First-principles data

Q: What does r2SCAN+rVV10 give for rhombohedral V₃Tc₃MnRu (101̄4) (R3m, No. 160)?
A: The surface energy is 3.39 J/m2.

Task: estimate the PBEsol result for orthorhombic V₇Tc₇Ni₃Al₄B₁₄ (113) (Amm2, No. 38) (spin-unpolarized).
Answer: surface energy 2.63 J/m2

Q: What does r2SCAN give for fluorite-type SrF₂ (110)?
A: The surface energy is 0.59 J/m2.
Experiment gives SrF2 (fluorite, Fm-3m) a surface energy of 0.42 J/m² (controlled cleavage).

Task: estimate the r2SCAN result for the (101) surface of VPd2 (Pnma).
Answer: surface energy 1.84 J/m2